r2SCANh run on Sc2InS4 (Fd-3m) finished: crystal density = 3.53 g/cm³
r2SCAN+U run on LiMnVO4 (Cmcm) finished: crystal density = 3.71 g/cm³, decomposition energy ΔE_d (compound minus competing phases) = -5 meV per atom
r2SCAN+rVV10 run on Ba2CuO3 (Immm) finished: crystal density = 6.36 g/cm³, decomposition energy ΔE_d (compound minus competing phases) = -35 meV per atom, cohesive energy (E_coh) = 5.09 eV/atom
DFT (r2SCAN) run on Cu3SnP7 (P2_1/m) finished: crystal density = 4.50 g/cm³, decomposition energy ΔE_d (compound minus competing phases) = 18 meV per atom, cohesive energy (E_coh) = 3.67 eV/atom
r2SCAN+rVV10 run on LiGaSe2 (Pna2_1) finished: crystal density = 4.22 g/cm³, decomposition energy ΔE_d (compound minus competing phases) = -73 meV per atom, cohesive energy (E_coh) = 3.55 eV/atom; vs experimental value: density 4.24 g/cm³ (single crystal, calculated from X-ray cell)
DFT (r2SCAN) run on Ba2ErO3Br (P4/nmm), no spin finished: crystal density = 6.44 g/cm³
DFT (r2SCAN) run on CdGaON (Pca2_1) finished: crystal density = 6.56 g/cm³, decomposition energy ΔE_d (compound minus competing phases) = 51 meV per atom, cohesive energy (E_coh) = 3.82 eV/atom
r2SCAN+U run on Ca3MnV4(PO4)8 (C2/m) finished: crystal density = 3.35 g/cm³, decomposition energy ΔE_d (compound minus competing phases) = 7 meV per atom